{"compound": "HZO", "space_group": "Pc, no. 7", "system": "Fe dopant on a Hf site, polar orthorhombic phase, Hf and Zr in alternate (001) planes, charge -1, spin 5/2, about C1 symmetry, nucleus: Zr with 7 O at 2.02 to 2.29 Å, 3.59 Å from the atom with the most spin", "method": "r2SCAN on HSE06 geometries", "remark": "hardly checked against measurements for such a metal; the isotropic part lacks core polarization; in a test radical the isotropic part was over 25% off the all-electron value", "⁹¹Zr anisotropic hyperfine coupling constant b (A∥ = a + 2b) [MHz]": -0.33}